| Crystal | Symmetry | Theory | Volume [Å³/atom] |
|---|---|---|---|
| Sc<sub>3</sub>GeTe<sub>2</sub> | P-3m1 | r2SCAN+rVV10 | 23.8 |
| SnPbS<sub>2</sub> | Pmc2<sub>1</sub> | vdW-DF3-opt2 | 25.2 |
| W<sub>2</sub>LaLiO<sub>8</sub> | P-1 | DFT (r2SCAN) | 13.4 |
| AlNi<sub>5</sub>Fe<sub>2</sub> | I4/mmm | DFT (r2SCAN) | 11.1 |